Calculated properties

ScMnC2 (P4/nmm) by PET-OMat-S (machine-learned potential) -> incompressibility 198 GPa
SnAlV₄ (I422), on the lattice of Ta4AlSn by DFT (r2SCAN) -> incompressibility 58 GPa
SnCdCu₂SeTe₃ (Ama2) by MACE-MPA-0 (machine-learned potential) -> incompressibility 42 GPa
Pd₅Fe₂ (C2/c) by EAM (force field) -> incompressibility 186 GPa
PtCoSi (P4/nmm) by DFT-PBEsol -> incompressibility 244 GPa
NaSbSe₂ (R3̄m) by DFT-PBEsol -> incompressibility 39 GPa
AlRu₅W₂ (Amm2) by DFT-PBEsol -> incompressibility 305 GPa
GaCrF₆ (R3̄) by DFT-PBEsol -> incompressibility 39 GPa
BeHg3S4 (P-43m) by PET-MAD-S 1.6 (machine-learned potential) -> incompressibility 64 GPa
CuPt₂Mo (I4/mmm) by EAM (force field) -> incompressibility 204 GPa
Au7Ag2 (P-31m) by DFT (r2SCAN) -> incompressibility 144 GPa
AlMg₈ (I4/mmm) by DFT (r2SCAN) -> incompressibility 43 GPa
Au₃Ag₂Pd₄ (Immm) by PET-MAD-S 1.6 (machine-learned potential) -> incompressibility 128 GPa
vanadium metal (V) (Im3̄m) by DFT-PBEsol -> incompressibility 198 GPa; vs expt.: bulk modulus = 158 GPa
1T-TaTe2 (P-3m1) by DFT (LDA) -> incompressibility 56 GPa
Al₅Mn₂Hf (I4/mmm) by SevenNet-0 (machine-learned potential) -> incompressibility 99 GPa
In₅ReCe (P4/mmm) by MACE-MPA-0 (machine-learned potential) -> incompressibility 72 GPa
Nb2CrRh (P4/mmm) by PET-OMat-S (machine-learned potential) -> incompressibility 206 GPa
RuTi₃ (Immm) by PET-OMat-S (machine-learned potential) -> incompressibility 140 GPa
PtTi₅ (C2/m), on the lattice of V5Pt by DFT (r2SCAN) -> incompressibility 259 GPa
MgCoTi₂ (F4̄3m) by PET-OMat-S (machine-learned potential) -> incompressibility 102 GPa
RhCoFe₄ (F4̄3m) by SevenNet-l3i5 (machine-learned potential) -> incompressibility 319 GPa
CuPt₅ (P4/mmm) by DFT (r2SCAN) -> incompressibility 252 GPa
AgNi₃Fe (Cmcm) by EAM (force field) -> incompressibility 120 GPa